| formula | space group | case | functional | remark | result |
|---|---|---|---|---|---|
| tetragonal LaAlCO | No. 129 | - | r2SCAN+D4 | - | E_form -1.51 eV per atom |
| K4MnMo3O12 | P1 | - | r2SCAN+U | - | E_form -2.12 eV per atom |
| PbMnSi2O6 | C2/c | - | r2SCAN+U | - | volume 12.4 A^3/atom |
| monoclinic TlF₂ | No. 14 | - | r2SCAN+rVV10 | - | volume 16.9 A^3/atom |
| tetragonal KMgP | No. 129 | - | r2SCANh | - | computed band gap Eg 2.76 eV |
| rhombohedral ZrAl₄C₄ | No. 160 | - | r²SCAN | - | modulus of rigidity 84 GPa; Young modulus 219 GPa |
| TiNiSi-type LaPtSn | Pnma | - | the RPA on formation and cohesion (on PBEsol's orbitals) | from white Sn | E_f (RPA) -1.10 eV per atom |
| hexagonal Ta₃B₄C | No. 194 | - | r²SCAN | - | net spin moment 0.00 μB/atom |
| monoclinic lithium tungstate | No. 14 | - | HSE | - | computed minimum direct band gap 6.89 eV; calculated density 4.49 g cm⁻³; decomposition energy ΔEd (compound minus competing phases) 20 meV/atom |
| orthorhombic RbBe₂CN₃ | No. 63 | temperature: 300 | r2SCAN+rVV10 | - | four-phonon scattering fraction for heat-carrying modes at room temperature from the Boltzmann transport equation with r2SCAN 13 %; MFP below which phonons contribute 50% of κ_lat at room temperature (r²SCAN, BTE) 20.7 nm |
| LaSnAsP | P4/nmm | no spin | r²SCAN | - | calculated density 5.52 g cm⁻³; crystal binding energy relative to isolated atoms 4.22 eV per atom; Fermi-level density of states 0.168 per eV per atom |
| Fe2RhP | I-4 | - | r²SCAN | - | E_form -0.34 eV per atom |